Calculated properties

L12 PtNi3 in Pm-3m, spins ferromagnetic
functional: OFR2
density of states N(E) averaged over approximately EF ± 0.4 eV: 1.383 states/eV per atom
spin polarization P close to the Fermi level: -54.80 %
largest local magnetic moment (spin contribution): 0.737 Bohr magnetons

tetragonal Al3FeMn2 in P4/mmm, (001) biaxial strain, ε = -2%
functional: DFT (PBEsol)
density of states N(E) averaged over approximately EF ± 0.4 eV: 0.867 states/eV per atom
largest local magnetic moment (spin contribution): 2.030 Bohr magnetons
MCA energy (positive for easy-axis anisotropy): 0.069 meV/atom
K_MCA (> 0 for an easy axis): 0.916 MJ/m³
local orbital moment on the most magnetic species: 0.037 Bohr magnetons
direction-averaged in-plane stress σip (positive for tension): -3.865 GPa

monoclinic La6GeTe3S2 in C2/m, +2.4% [010] uniaxial strain, lateral dimensions fixed
functional: EV93
density of states N(E) averaged over approximately EF ± 0.4 eV: 0.528 states/eV per atom

Ca3FeNb2O9 in P-3m1, at 6 GPa
functional: DFT-LDA
remark: doubtful: the run may have ended in a false, metastable or unconverged electronic or spin state
density of states N(E) averaged over approximately EF ± 0.4 eV: 0.199 states/eV per atom
spin polarization P close to the Fermi level: -41.38 %
largest local magnetic moment (spin contribution): 3.539 Bohr magnetons